Compound & Case & Theory & Remark & Electron affinity χ [eV] \\
\hline
Ga6Te3SeS2 & sheet & PW91 & doubtful & 4.07 \\